Calculated properties

| compound | case | method | remark | net number of Si atoms deposited per unit area per cycle at 100 °C [atoms/nm²] | net number of Ti atoms deposited per unit area per cycle at 100 °C [atoms/nm²] |
|---|---|---|---|---|---|
| thermal ALD of Ti<sub>5</sub>Si<sub>3</sub> on Si/Ti-terminated Ti<sub>5</sub>Si<sub>3</sub>(0001) using TiF<sub>4</sub>, SiHCl<sub>3</sub> and H<sub>2</sub> in sequence | doses: 10 Pa for 2 s then 100 Pa for 10 s then 100 Pa for 10 s, with 5 s purges | a mean-field microkinetic model on RPBE//rev-vdW-DF2 (worse than guessing on published processes) | this model missed its lab check; some by-products' volatility is assumed; no growth of Ti5Si3; that may be false, as this functional puts deposition too far uphill | 0.00 | 0.00 |